With r²SCAN+rVV10, we obtain for initially unpassivated cubic TaN(100) with hydrogen adsorbed to an areal density of 10.4 atoms/nm² (0.77 nm² cell) (remark: a rebuilt layer, which a real surface needn't reach; from a provisional projection; the slab may be too thin; the starting surface has a lower form) a mean ICOHP of the intact back bonds to Ta before the modification (lifted surface N bonded to 2 H of the added atoms) of -3.30 eV and a mean ICOHP of the intact back bonds to Ta after the modification (lifted surface N bonded to 2 H of the added atoms) of -4.17 eV.